First-principles data

r2SCAN-L predicts that WInO4 (P21/c) (-2.4% strain applied along the [100] axis) has an electronic density of states near the Fermi level (within about 0.4 eV) of 0.412 states/eV per atom.

r2SCAN+D3(BJ) predicts that CdHgZn2S4 (I-42m) (remark: without LO-TO splitting) has a top zone-centre optical mode of 320 cm^-1.

r2SCAN+rVV10 predicts that Sn2WMoS8 (P3m1) (remark: without LO-TO splitting) has a top zone-centre optical mode of 433 cm^-1.

SevenNet-l3i5 (machine-learned potential) gives CaCoSn (P4/nmm) a volume per atom of 22.9 A^3/atom.

mBEEF predicts that ZrCu2Hg (Fm-3m) (in the unit cell of ZrCu2Zn) has an electronic density of states near the Fermi level (within about 0.2 eV) of 0.297 states/eV per atom and an average electron speed at the Fermi level of 6.066 10⁵ m/s.

PBEsol gives Gd5ScTeO12 (P1) an E_form of -3.12 eV/atom.

HSE06 gives Sc2Co4BCSi2 (Amm2) an electronic density of states near the Fermi level (within about 0.4 eV) of 0.244 states/eV per atom, a G_VRH of 139.4 GPa, an aggregate Young's modulus Y (VRH) of 342.2 GPa, a highest phonon frequency at q = 0 for the cell used in the calculation of 551.1 cm^-1, an energy of mixing ΔE_mix (reference states: ScCo2BSi and ScCo2CSi, both in space group I4mm) of -5.847 meV atom⁻¹ and a Voigt-Reuss-Hill Poisson ratio ν_VRH of 0.227.

PBEsol+D3(BJ) predicts that Ba2BeN2 (I4/mmm) (remark: doubtful) has an average high-frequency dielectric constant of 6.861 and a long-wavelength index of refraction (isotropic average) of 2.619.

When LaO (Fm-3m) is measured, the resistivity is 270 μΩ cm (NaCl type, 300 K). PBEsol predicts that rock-salt lanthanum monoxide has a room-temperature resistivity of 15.3 μΩ·cm.

r2SCAN+SOC gives TiMo2AlN4 (P3m1) a volume per atom of 11.6 A^3/atom.

r2SCAN gives Ta2NbRu (P4/mmm) ((100) in-plane biaxial strain of -2.25%, no out-of-plane cell relaxation) an avg. NN distance r_NN of 2.723 Å, a shortest Ru–neighbor distance in the first coordination shell of 2.723 Å and a distance from ruthenium to the furthest atom in its first coordination sphere of 2.765 Å.

PBEsol gives HgP2 (I4122) a calculated band gap E_g of 0.00 eV.

GAM predicts that LiClF2 (P63/mmc) has a directional harmonic mean hole mass ⟨1/m_h*⟩⁻¹ of 1.679 m₀.

rSCAN predicts that hcp Cd (P63/mmc) (-0.75% uniaxial strain along [11-20]) has an electronic density of states near the Fermi level (within about 0.2 eV) of 0.267 states/eV per atom, a total energy per atom referenced to zero strain of 0.331 meV atom⁻¹ and a uniaxial stress (tension positive) of -0.321 GPa.

r2SCAN gives Ca2La4Pd3Pt3 (I4/mmm) a unit cell dimension a of 5.117 Å, a unit-cell edge length c of 21.57 Å, a crystallographic density D_x of 9.055 g/cm^3 and an avg. NN distance r_NN of 3.098 Å.

PBEsol predicts that Mg2Si2PSb3 (C2) has a lowest zone-centre optic mode frequency (negative when imaginary) of 48.89 cm^-1.